With mBEEF, we obtain for Ta substituting for Sn in rock-salt SnTe (Fm-3m) (1 in 16) a net magnetic moment of the simulation cell (spin only) of 3.001 μ_B and a maximum local spin moment of 1.709 μ_B. With DFT-PBEsol, we obtain for a neutral Mo vacancy in MoWO6 (P4mm) (32-atom cell, from the pure elements) (remark: doubtful: the cell's symmetry or starting geometry may have kept it from a lower structure) a ΔE_f of 15.57 eV. With HSE12, we obtain for Y2Au2Zn3 (No. 12) a DOS near E_F (about ±0.4 eV) of 0.401 states/eV per atom. Calculations on a neutral Se vacancy (site 2 of 2) in La5AlSe8 (No. 82) (28-atom cell, μ_i = μ_i(pure element)) with SevenNet-0 (machine-learned potential) yield a ΔE_f of 3.17 eV. Calculations on dhcp FeH (No. 194) with hybrid DFT (HSE06) yield a DOS near E_F (about ±0.2 eV) of 0.183 states/eV per atom, a spin polarisation near the Fermi level of -58.95 % and a maximum local spin moment of 2.877 μ_B. With optB88-vdW, we obtain for a neutral Te-on-S antisite (site 1 of 3) in Cd4Hg2S5Te (C222) (24-atom cell, from the pure elements) (remark: doubtful: it includes the strain energy of another functional's geometry) a ΔE_f of 1.09 eV. With PET-OMat-S (machine-learned potential), we obtain for LaY2B6 (No. 166) a cell volume per atom of 12.8 Å³ per atom. With r²SCAN+rVV10, we obtain for an Ag-on-Au substitution (14-fold site) in Ca4Au3Sb (No. 139) (substituted fraction x = 1/12) (remark: doubtful: it includes the strain energy of another functional's geometry) a ΔE_sub of 0.90 eV. Calculations on the (100) surface of InAlAsSb (Pmmn) (12.5 Å film) with hybrid DFT (HSE06) yield a computed bandgap energy of 0.00 eV. Calculations on a neutral Al-on-Cu antisite (next to 8 Al, 3 Cu and 3 Ni) in CoNi2Cu3Al6 (No. 65) (calculated in a cell of 24 atoms) with HISS yield a DOS near E_F (about ±0.4 eV) of 0.127 states/eV per atom, a spin polarisation near the Fermi level of -12.58 %, a net magnetic moment of the simulation cell (spin only) of 2.226 μ_B and a maximum local spin moment of 1.425 μ_B. With DFT (r2SCAN), we obtain for a Ga-on-C substitution (site 1 of 3) in Cu2C3S3 (No. 2) (substituted fraction x = 1/12) an average distance from the impurity site to the 2 nearest atoms of 1.940 Å and a per-atom volume change ΔV/V_0 of 2.062 %. With DFT (r2SCAN), we obtain for the (110) surface of Pt2Ni3 (No. 139) (t_film = 5.7 Å) a workfunction of 5.19 eV. With hybrid DFT (HSE06), we obtain for Ca3MgAg2 (No. 123) a DOS near E_F (about ±0.4 eV) of 0.620 states/eV per atom. With hybrid DFT (HSE06), we obtain for InVO4 (Pnc2) a computed widest band gap in the vicinity of the Fermi level of 3.671 eV and a computed HOMO-LUMO gap of 3.671 eV. With DFT (r2SCAN), we obtain for a neutral Y interstitial in CaYSeS (R3m) (28-atom cell) a DOS near E_F (about ±0.4 eV) of 0.328 states/eV per atom. Calculations on a Pt-on-Ni substitution (site 2 of 3) in Ti4RuNi3 (No. 123) (substituted fraction x = 1/12) with AM05 (remark: doubtful: it includes the strain energy of another functional's geometry) yield a ΔE_sub of -0.91 eV. With hybrid DFT (HSE06), we obtain for Zr4Cu3AuIn4 (P-43m) a computed bandgap energy of 0.00 eV. With DFT (r2SCAN), we obtain for CdHg2SeTe2 (No. 44) a ΔH_f of -0.35 eV atom⁻¹. With r²SCAN+rVV10, we obtain for a neutral Ge vacancy (site 1 of 3) in Fe11Ge5 (Pm-3m) (32-atom cell) a DOS near E_F (about ±0.4 eV) of 0.668 states/eV per atom, a spin polarisation near the Fermi level of -43.85 %, a net magnetic moment of the simulation cell (spin only) of 53.93 μ_B and a maximum local spin moment of 2.826 μ_B. With r²SCAN+rVV10, we obtain for SrSiO3 (No. 2) a ΔH_f of -3.30 eV atom⁻¹. In experiments on SrSiO3 (C2/c), the formation enthalpy is -1633.9 kJ/mol (298 K). With PBEsol+DMFT, we obtain for a Br-on-F substitution (2-fold site) in FeAg3F7 (No. 65) (14.3% Br doping) (remark: not the ground state) a largest local d moment surviving at long times in the paramagnet of 4.764 μ_B and a max. instantaneous d moment of 4.786 μ_B. Calculations on a Bi-on-Sb substitution in FrPbSb (No. 12) (substituted fraction x = 1/12) with DFT (r2SCAN) yield a unit-cell edge length a of 14.52 Å, a lattice parameter b of 4.653 Å, a c-axis lattice parameter of 9.386 Å, an average distance from the impurity site to the 3 nearest atoms of 3.128 Å and a per-atom volume change ΔV/V_0 of 0.466 %. With hybrid DFT (HSE06), we obtain for a slab model of the (001) surface of Ba2Sr2Zn (approximately 13 Å thick, indexed in the ordered unit cell, with La on the outermost Sr sites) a DOS near E_F (about ±0.2 eV) of 1.675 states/eV per atom. Calculations on a Ti-on-Ga substitution in GaS (No. 166) (12.5% Ti doping) with r²SCAN+D3(BJ) yield a net magnetic moment of the simulation cell (spin only) of 1 μ_B and a maximum local spin moment of 0.733 μ_B. Calculations on the (10-11) surface of VNi6Ge6 (No. 191) (t_film = 3.8 Å) with PET-OMat-S (machine-learned potential) yield a surface formation energy of 1.09 J m-2. Calculations on Ba2CdPoO6 (No. 225) with DFT (r2SCAN) yield a unit-cell edge length a of 8.540 Å. With MACE-MPA-0 (machine-learned potential), we obtain for a neutral H interstitial in Pt3Cu2Al3 (P4mm) (32-atom cell, from the pure elements) a ΔE_f of 0.42 eV. With DFT-PBEsol, we obtain for a Ge-on-Ga substitution in LaAuGa2 (No. 166) (substituted fraction x = 1/16) a DOS near E_F (about ±0.4 eV) of 0.459 states/eV per atom. With DFT-PBEsol, we obtain for a slab model of the (110) surface of LiCaCoH6 (~9 Å thick, outermost H replaced by Cl) (remark: doubtful) a spin polarisation near the Fermi level of 9.61 % and a maximum local spin moment of 0.480 μ_B. With DFT-PBEsol, we obtain for an Ag-on-Mn substitution in SrCaMnSe3 (No. 63) (substituted fraction x = 1/6) (remark: not the ground state) a net magnetic moment of the simulation cell (spin only) of 24 μ_B and a maximum local spin moment of 4.007 μ_B. Calculations on Rb2CdFCl3 (No. 71) with GW (G0W0 from r²SCAN) yield a computed widest band gap in the vicinity of the Fermi level of 6.167 eV and a computed HOMO-LUMO gap of 6.167 eV. With HSE06+D3, we obtain for Sn2TeSe6 (No. 12) a unit-cell edge length a of 16.84 Å, a lattice parameter b of 3.848 Å, a c-axis lattice parameter of 7.826 Å, a D_calc of 5.674 g/cm^3, an average nearest-neighbor distance ⟨d_NN⟩ of 2.708 Å and a conventional unit cell angle β of 104.4 °.